First-principles data

Calculations on SrCaPt2Ga4 (Amm2, #38) with PBEsol yield a bulk modulus B of 63 GPa.

Calculations on HfIrGa (F-43m, #216) with r2SCAN yield an average nearest-neighbor distance ⟨dNN⟩ of 2.657 Å, an a-axis lattice constant of 6.136 Å and an average nearest-neighbor distance at the 4-coordinate Ga site of 2.657 Å.

Calculations on TaTiMn4 (F-43m, #216) with PBEsol yield a density of 9.958 g/cm3, an average nearest-neighbor distance ⟨dNN⟩ of 2.497 Å, an a-axis lattice constant of 6.688 Å and an average nearest-neighbor distance at the 16-coordinate Ta site of 2.804 Å.

Calculations on BeSe (P4/nmm, #129) (+1% uniaxial strain parallel to [100]) with HSE06+D3 yield a V/N of 18.8 Å³/atom.

Calculations on r-BN with LDA yield a lowest zone-centre optic mode frequency (negative when imaginary) of 724.0 1/cm.

With PET-OMat-S (machine-learned potential), we obtain for SrCaPb2TeSe2S (Pm, #6) a V/N of 30.4 Å³/atom.

With r2SCAN, we obtain for Pt2CuGa (P4/mmm, #123) a V/N of 14.0 Å³/atom.

Calculations on Ba8SbAs3 (Amm2) with WC yield a density of states within about 0.4 eV of the Fermi energy of 0.594 states/eV per atom.

With PET-OMAD-S (machine-learned potential), we obtain for Mg4ZnCd3Hg4 (P-43m, #215) (remark: without LO-TO splitting) a maximum zone-center phonon frequency (no LO-TO splitting) of 211 1/cm.

With MS2, we obtain for TiNiCuAl (F-43m, #216) a density of states within about 0.2 eV of the Fermi energy of 0.494 states/eV per atom and an average Fermi velocity of 3.368 10⁵ m/s.

Calculations on CsClF (I4/mmm, #139) with PET-MAD-S 1.6 (machine-learned potential) yield a bulk modulus B of 21 GPa.

With SevenNet-0 (machine-learned potential), we obtain for Fe2TaGe (Fm-3m, #225) a V/N of 13.0 Å³/atom.

Calculations on HfV2Mn (Immm, #71) with HSE06 yield a density of states within about 0.4 eV of the Fermi energy of 0.688 states/eV per atom.

With MACE-MPA-0 (machine-learned potential), we obtain for Sc3Li2Zn (P4/mmm, #123) an elastic constant C44 of 32.22 GPa, a VRH Poisson's ratio of 0.258, a polycrystalline P-wave velocity of 4.888 km/s, a vt (polycrystal) of 2.792 km/s and a Debye temperature from elastic constants of 339.0 K.

Calculations on Ta2Ni (Fmmm, #69) with r2SCAN yield a density of 15.12 g/cm3, an average nearest-neighbor distance ⟨dNN⟩ of 2.611 Å, an a-axis lattice constant of 3.630 Å, a unit cell dimension b of 4.199 Å, a unit-cell parameter c of 12.12 Å and an average nearest-neighbor distance at the 12-coordinate Ta site of 2.839 Å.

With PET-MAD-S 1.6 (machine-learned potential), we obtain for ZrTa3Ge2 (I4mm, #107) (remark: without LO-TO splitting) a maximum zone-center phonon frequency (no LO-TO splitting) of 265 1/cm.